compound & symmetry & system & functional & remark & result \\
\hline
AgCu7(110) slab & No. 123 & t_film = 5.5 Å & r2SCAN & doubtful & electronic density of states near the Fermi level (within about 0.2 eV) 0.302 states/eV per atom \\
RhCo6Ni & P4/mmm & - & r2SCAN & - & magnetic moment 1.60 μ_B/atom \\
TaMnPt2 & No. 123 & - & EV93 & - & electronic density of states near the Fermi level (within about 0.4 eV) 0.402 states/eV per atom; spin polarization around the Fermi energy -58.89 %; largest local magnetic moment (spin contribution) 2.741 Bohr magnetons \\
Hg3ZnTe4 & I-42m & (100) surface, 6.4 Å film & HSE06 & doubtful: the cells may differ in a second way, such as a distortion that only some of them made, so their differences needn't come from the stated change & calculated minimum direct band gap 1.863 eV \\
Fr2VOF5(100) slab & No. 107 & t_film = 6.3 Å & HSE06 & - & ionization potential 8.67 eV \\
CuBSe2 & No. 33 & Se-site Cl (Cl_Se) (site 1 of 2), 1 in every 16 substituted & PBEsol & - & ΔE_sub 1.24 eV \\
ordered AuBr0.5I0.5 & No. 101 & two-dimensional (2D) nanosheet, 2-layer-thick film & optB88-vdW & - & energy of cleavage 0.35 J/m2 \\
NaZn2AlSeS3 & No. 8 & - & PBEsol & - & density 3.417 g/cc; mean nearest-neighbor separation 2.342 Å; lattice parameter along the a axis 8.052 Å; b-axis lattice constant 8.206 Å; c lattice constant 6.528 Å; conventional-cell β 126.7 degrees \\